Simulation summary

gas-phase ion-pair formation e⁻ + Mo(MeCp)(CO)2(NO) → Mo(MeCp)(CO)(NO)⁻ + CO⁺ + e⁻ by PBE0-D3(BJ)//ωB97X-D3(BJ) (remark: not checked against measurements) => thermochemical threshold at 0 K 14.82 eV
appearance of H⁺ from gaseous CH₂FBr under electron impact (co-products: CHFBr + 2 e⁻) by PBE0-D3(BJ)//ωB97X-D3(BJ) => thermochemical threshold at 0 K 17.68 eV
gas-phase dissociative ionization e⁻ + SiF3(OtBu) → SiF2(OtBu)⁺ + F + 2 e⁻ by B2GP-PLYP-D3(BJ)//ωB97X-D3(BJ) (remark: not checked against measurements) => thermochemical threshold at 0 K 14.37 eV
e + TeH(C2H3) → TeH + C₂H₃⁻ (dissociative attachment, gas phase) by ωB97M-V//ωB97X-D3(BJ) (remark: not checked against measurements) => thermochemical threshold at 0 K 1.85 eV